First-principles data

orthorhombic HfBa5N4F2 (Amm2, no. 38) by r²SCAN => bulk-to-shear modulus ratio 2.83, longitudinal acoustic velocity 3.81 km/s, transverse sound velocity 1.86 km/s, Debye sound velocity v_D 2.09 km/s, Debye characteristic temperature 222 K, κ_min 0.53 W/(m·K)
tetragonal PuSrK2F8 (I-4m2, no. 119) by r2SCAN+U => electric field gradient (EFG) V_zz at strontium nuclei 1.49 ×10²¹ V/m², strontium electric field gradient (EFG) asymmetry parameter 0.70, Sr quadrupolar coupling magnitude 11.0 MHz, highest zero-field quadrupole resonance frequency of the Sr nuclei 1.75 MHz, electric field gradient (EFG) V_zz at fluorine nuclei 5.32 ×10²¹ V/m², fluorine electric field gradient (EFG) asymmetry parameter 0.04
ScRhGaAl4 (P4/mmm) by r²SCAN => CIELAB lightness L* 77, a* 0.00, b* 2, C* 2
Nb2RhPd (P4/mmm) by r²SCAN => Pd quadrupolar coupling magnitude 5.77 MHz, highest zero-field quadrupole resonance frequency of the Pd nuclei 1.73 MHz
BaZrN2 (P4/nmm) by r²SCAN => electric field gradient (EFG) V_zz at barium nuclei 8.92 ×10²¹ V/m², barium electric field gradient (EFG) asymmetry parameter 0.00, Ba quadrupolar coupling magnitude 50.9 MHz, highest zero-field quadrupole resonance frequency of the Ba nuclei 25.5 MHz, electric field gradient (EFG) V_zz at zirconium nuclei 3.16 ×10²¹ V/m², zirconium electric field gradient (EFG) asymmetry parameter 0.00
cubic Ba2CmReO6 (Fm-3m, no. 225) by r²SCAN => size of the spin moment μ_S per curium atom with spin-orbit interaction included 6.04 μB, absolute local spin moment on Re including SOC 0.83 μB, net μ_spin (SOC) 4.89 μB per formula unit
orthorhombic In5AgCa2 (Cmcm, no. 63) by r²SCAN => product of resistivity and electron mean free path along the least favourable axis 46.6 ×10⁻¹⁶ Ω m²
orthorhombic PaScLiS4 (Imma, no. 74) by r²SCAN => first-neighbor distance r(Li–S) 2.51 Å, first-neighbor distance r(Sc–S) 2.61 Å, first-neighbor distance r(Pa–S) 2.72 Å
Cu8Al2Si (C2/m) by r²SCAN => mean net atomic charge of Cu from Bader analysis -0.39 e, mean net atomic charge of Al from Bader analysis 1.55 e, mean net atomic charge of Si from Bader analysis 0.02 e
tetragonal Ir3MnY2P4 (P-4m2, no. 115) by r²SCAN => Bader volume averaged over Y sites 14.5 Å3, Bader volume averaged over Mn sites 11.9 Å3, Bader volume averaged over Ir sites 19.7 Å3, Bader volume averaged over P sites 15.6 Å3
tetragonal Co8LaSi5 (I4/mcm, no. 140) by r²SCAN => product of resistivity and electron mean free path along the least favourable axis 37.4 ×10⁻¹⁶ Ω m², spin polarisation of the current 95 %
orthorhombic Zn3Tb (Pnma, no. 62) by r²SCAN => Tb 5d contribution to N(E_F) in states per eV per Tb atom 1.00, Zn 3d contribution to N(E_F) in states per eV per Zn atom 0.010
trigonal VRhMnO6 (P-31c, no. 163) by HSE => theoretical bandgap 1.70 eV
La2PdPtSb2 (P3m1) by r2SCAN+rVV10 => Bader volume averaged over La sites 22.1 Å3, Bader volume averaged over Pd sites 23.5 Å3, Bader volume averaged over Pt sites 26.7 Å3, Bader volume averaged over Sb sites 28.1 Å3
rhombohedral NpPbCa2O6 (R3, no. 146) by r2SCAN shifted to the HSE06 gap => n(E ⊥ c) at 589 nm 2.29, refractive index for 589 nm light polarised parallel to the c-axis 2.28
ReFeP (Pnma) by r²SCAN => ΔE_f -0.27 eV/atom
MnPtAsO6 (C2/c) by r2SCAN+U => Mn 3d contribution to N(E_F) in states per eV per Mn atom 0.055, Pt 5d contribution to N(E_F) in states per eV per Pt atom 0.080, As 4s contribution to N(E_F) in states per eV per As atom 0.001, As 4p contribution to N(E_F) in states per eV per As atom 0.003, O 2p contribution to N(E_F) in states per eV per O atom 0.039
hexagonal SrSb (P63/mmc, no. 194) by r2SCAN+rVV10 => volume 36.8 Å³ per atom
rhombohedral Ni8La3Sr (R3m, no. 160) by r²SCAN => reflectance dip wavelength 570 nm, reflectivity at the dip wavelength 51 %
La6RuZn2 (Amm2) by r²SCAN => Zn quadrupolar coupling magnitude 11.3 MHz, highest zero-field quadrupole resonance frequency of the Zn nuclei 3.24 MHz
orthorhombic In7Ni5Sc (Imm2, no. 44) by r²SCAN => product of resistivity and electron mean free path along the least favourable axis 26.8 ×10⁻¹⁶ Ω m²
KSb(SO4)2 (P21/c) by HSE => theoretical bandgap 6.00 eV
MnP-type FeP by r²SCAN => N(E_F) 0.10 per eV per atom
triclinic C10H10N4 (P-1, no. 2) by r2SCAN+rVV10 => compression modulus 14 GPa